Computed values

When Nb$_{3}$Au$_{5}$ (Im$\bar{3}$m) is calculated with DFT (LDA) (remark: doubtful: the cell and its end members may not have kept one structure), the ΔE$_{mix}$ vs. Im$\bar{3}$m Nb and Im$\bar{3}$m Au is 124.9 meV per atom.